First-principles data

compound  space group  method  V_RPA [A^3/atom]
Co2MnO5(OH)  Pmn21  the RPA on the volume (on r²SCAN's orbitals)  8.20